With r²SCAN+U, we obtain for triclinic Li$_{2}$CrO$_{3}$ in P-1, #2 a theoretical density of 3.25 g/cc and an energy above the convex hull of competing phases of 34 meV per atom.